DFT results

According to r2SCAN meta-GGA, the PdCrO4 (110) surface (I4_1md, No. 109) (4.5 Å film) (remark: doubtful) has a specific surface energy of 0.6 J m-2.
According to DFT (PBEsol), the FeAl5 (001) surface (Pmma, No. 51) (6.9 Å film) has a specific surface energy of 1.4 J m-2.
According to r2SCAN+SOC, the Y6As5Bi (010) surface (C2/m, No. 12) (18.6 Å film) (remark: doubtful: it includes the strain energy of another functional's geometry) has a specific surface energy of 1.5 J m-2.
At the r2SCAN meta-GGA level, the SrMgPd4Sn2 (11-20) surface (R-3m, No. 166) (11.3 Å film) shows a specific surface energy of 1.0 J m-2.
At the HISS level, the Pd5Ni (110) surface (P4/mmm, No. 123) (7.7 Å film) (remark: doubtful: it includes the strain energy of another functional's geometry) shows a specific surface energy of 1.3 J m-2.
At the HSE06 hybrid DFT level, the (10-10) surface of Mn2Ge (P63/mmc) (3.6 Å film) (remark: doubtful: it includes the strain energy of another functional's geometry) shows a specific surface energy of 0.6 J m-2.
At the DFT (PBEsol) level, the SrPt2Si (11-20) surface (P6_222, No. 180) (4.1 Å film) shows a specific surface energy of 1.3 J m-2.
According to r2SCAN+SOC, the Y6Sb5Se (010) surface (C2/m, No. 12) (19.2 Å film) (remark: doubtful: it includes the strain energy of another functional's geometry) has a specific surface energy of 1.2 J m-2.
At the PET-OMat-S (machine-learned potential) level, the Ru2Co3Al5 (101) surface (P4/mmm, No. 123) (11.3 Å film) shows a specific surface energy of 2.5 J m-2.
According to DFT (PBEsol), the NbPt2 (110) surface (Immm, No. 71) (6.8 Å film) has a specific surface energy of 2.1 J m-2.
At the HSE06 hybrid DFT level, the LiBa2AgP2 (11-20) surface (P-6m2, No. 187) (11.1 Å film) shows a specific surface energy of 0.8 J m-2.
At the r2SCAN+D3(BJ)+SOC level, the (11-20) surface of IrB3 (P-6m2) (7.3 Å film) shows a specific surface energy of 2.4 J m-2.